Calculated properties

With HSE06, we obtain for Sc-doped wurtzite GaN with Sc on 50% of cation sites, confined to alternate (0001) planes (σ = 0, Ga24Sc24N48 supercell, monodomain) (remark: not checked against measurements) a 33 component of the piezoelectric stress tensor e of 1.55 C m⁻², a 31 component of the piezoelectric stress tensor e of -0.38 C m⁻², a 15 component of the piezoelectric stress tensor e of -0.28 C m⁻² and an effective thin-film piezoelectric coefficient e31,f of -1.26 C m⁻².
With HSE06, we obtain for polar orthorhombic (Pca21) HfO2 with Si on 6.25% of the cation sites (stress-free, one quasi-random Hf30Si2O64 cell, single domain, axis 1 the long one and 3 along the polarization as counted from fluorite) (remark: not checked against measurements) a 33 component of the piezoelectric stress tensor e of -2.40 C m⁻², a 31 component of the piezoelectric stress tensor e of -3.45 C m⁻², a 32 component of the piezoelectric stress tensor e of -1.67 C m⁻², a 15 component of the piezoelectric stress tensor e of -0.83 C m⁻² and a 24 component of the piezoelectric stress tensor e of 0.46 C m⁻².
Calculations on Mg-Ti co-doped wurtzite AlN with 25% Mg and 25% Ti on the cation sites (σ = 0, monodomain, single SQS configuration, Al24Mg12Ti12N48) with PBEsol (remark: not checked against measurements) yield a 33 component of the piezoelectric stress tensor e of 2.19 C m⁻², a 31 component of the piezoelectric stress tensor e of -0.61 C m⁻², a 15 component of the piezoelectric stress tensor e of -0.21 C m⁻² and an effective thin-film piezoelectric coefficient e31,f of -2.04 C m⁻².
With r²SCAN+rVV10, we obtain for wurtzite GaN with Mg on 8.33% of the cation sites and O on 8.33% of the anion sites (stress-free, one quasi-random Ga44Mg4N44O4 cell, single domain) (remark: not checked against measurements) a 33 component of the piezoelectric stress tensor e of 0.88 C m⁻², a 31 component of the piezoelectric stress tensor e of -0.47 C m⁻², a 15 component of the piezoelectric stress tensor e of -0.33 C m⁻² and an effective thin-film piezoelectric coefficient e31,f of -0.71 C m⁻².
Calculations on Ga-La co-doped wurtzite AlN with 12.5% Ga and 12.5% La on the cation sites (σ = 0, monodomain, single SQS configuration, Al36Ga6La6N48) with HSE06 (remark: not checked against measurements) yield a 33 component of the piezoelectric stress tensor e of 1.45 C m⁻², a 31 component of the piezoelectric stress tensor e of -0.52 C m⁻², a 15 component of the piezoelectric stress tensor e of -0.53 C m⁻² and an effective thin-film piezoelectric coefficient e31,f of -1.03 C m⁻².
Calculations on wurtzite Al0.75Sc0.25N with Zn on 4.17% of the cation sites and Si on 4.17% of the cation sites (stress-free, one quasi-random Al32Sc12Si2Zn2N48 cell, single domain) with HSE06 (remark: not checked against measurements) yield a 33 component of the piezoelectric stress tensor e of 2.21 C m⁻², a 31 component of the piezoelectric stress tensor e of -0.69 C m⁻², a 15 component of the piezoelectric stress tensor e of -0.28 C m⁻² and an effective thin-film piezoelectric coefficient e31,f of -1.83 C m⁻².
With r²SCAN, we obtain for Hf0.5Zr0.5O2 (polar orthorhombic Pca2₁) doped with Lu on 6.25% of the cation sublattice and charge-balanced by vacancies on 1.56% of O sites ((111) film with εxx = εyy = +2% in the film plane, one quasirandom Hf15Zr15Lu2O63 supercell, monodomain, index 1 for the long axis, index 3 for the polarization direction relative to fluorite) (remark: not checked against measurements) a 33 component of the piezoelectric stress tensor e of -1.23 C m⁻², a 31 component of the piezoelectric stress tensor e of -2.63 C m⁻², a 32 component of the piezoelectric stress tensor e of -1.88 C m⁻², a 15 component of the piezoelectric stress tensor e of -0.41 C m⁻² and a 24 component of the piezoelectric stress tensor e of 0.69 C m⁻².
With r²SCAN+rVV10, we obtain for Hf0.75Zr0.25O2 (Pca2₁) (fully relaxed (zero stress), one Hf24Zr8O64 SQS realization, single ferroelectric domain, Voigt axes 1 ∥ long lattice vector and 3 ∥ P counted from fluorite) (remark: not checked against measurements) a 33 component of the piezoelectric stress tensor e of -1.46 C m⁻², a 31 component of the piezoelectric stress tensor e of -1.58 C m⁻², a 32 component of the piezoelectric stress tensor e of -1.54 C m⁻², a 15 component of the piezoelectric stress tensor e of -0.24 C m⁻² and a 24 component of the piezoelectric stress tensor e of 0.66 C m⁻².
Calculations on wurtzite AlN with Ca on 8.33% of the cation sites and V on 4.17% of the cation sites (stress-free, one quasi-random Al42Ca4V2N48 cell, single domain) with r²SCAN (remark: not checked against measurements) yield a 33 component of the piezoelectric stress tensor e of 1.53 C m⁻², a 31 component of the piezoelectric stress tensor e of -0.54 C m⁻², a 15 component of the piezoelectric stress tensor e of -0.29 C m⁻² and an effective thin-film piezoelectric coefficient e31,f of -1.11 C m⁻².
With PBEsol, we obtain for wurtzite Al0.75Sc0.25N doped with 8.33% Gd on the cation sites (σ = 0, monodomain, single SQS configuration, Al32Sc12Gd4N48) (remark: not checked against measurements) a 33 component of the piezoelectric stress tensor e of 2.45 C m⁻², a 31 component of the piezoelectric stress tensor e of -0.73 C m⁻², a 15 component of the piezoelectric stress tensor e of -0.32 C m⁻² and an effective thin-film piezoelectric coefficient e31,f of -2.23 C m⁻².
Calculations on wurtzite AlN doped with 8.33% Lu on the cation sites ((0001) film, equibiaxial strain +2%, one SQS realization (Al44Lu4N48), single polarization domain) with r²SCAN (remark: not checked against measurements) yield a 33 component of the piezoelectric stress tensor e of 2.09 C m⁻², a 31 component of the piezoelectric stress tensor e of -0.52 C m⁻², a 15 component of the piezoelectric stress tensor e of -0.16 C m⁻² and an effective thin-film piezoelectric coefficient e31,f of -1.34 C m⁻².
Calculations on wurtzite AlN doped with 16.7% Lu on the cation sites ((0001) film, equibiaxial strain +3%, one SQS realization (Al40Lu8N48), single polarization domain) with r²SCAN+rVV10 (remark: not checked against measurements) yield a 33 component of the piezoelectric stress tensor e of 2.56 C m⁻², a 31 component of the piezoelectric stress tensor e of -0.57 C m⁻², a 15 component of the piezoelectric stress tensor e of -0.12 C m⁻² and an effective thin-film piezoelectric coefficient e31,f of -1.85 C m⁻².